{"formula": "Nb2CaO4", "sg": "Pbcn", "xc": "a fit to the RPA's screening (on r²SCAN's bands)", "inverse screening radius [Å⁻¹]": 1.39}
{"formula": "FeNiMg6O8", "sg": "I4/mmm", "xc": "r²SCANh", "maximum atomic magnetic moment μ_max [Bohr magnetons]": 3.35, "saturation magnetisation μ_0M_s [T]": 0.16, "energy of the lowest non-ferromagnetic order relative to the ferromagnetic state [meV per magnetic atom]": -131}
{"formula": "V4C3", "sg": "Cmmm", "xc": "r²SCAN", "surface energy for the energetically favored orientation and termination [J m⁻²]": 1.69, "electron work function for the energetically most favorable surface orientation and termination [eV]": 4.15}
{"formula": "foordite (tin niobate)", "xc": "a fit to the RPA's screening (on r²SCAN's bands)", "inverse screening radius [Å⁻¹]": 1.36}
{"formula": "Mn5Ga2Ge", "sg": "P4/mmm", "xc": "r²SCAN", "net spin moment [μB/atom]": 0.00}
{"formula": "BiAuO2", "sg": "C2/c", "case": "(11-1) surface", "xc": "r²SCAN", "surface energy σ [J m⁻²]": 0.35}
{"formula": "HfSr2SiO6", "sg": "Fm-3m", "case": "(100) surface", "xc": "band alignment (HSE06, as a correction to r²SCAN)", "remark": "from the mean of two faces 2.3 eV apart; about 0.9 eV more on a face of like energy", "HSE06 valence band offset (hole barrier) from GaN [eV]": -0.74, "HSE06 barrier min(Φ_e, Φ_h) for injection from GaN at the most stable surface [eV]": -0.74}
{"formula": "FeRh (iron rhodium)", "sg": "P4/nmm", "case": "(102) surface", "xc": "r²SCAN", "surface energy σ [J m⁻²]": 2.21}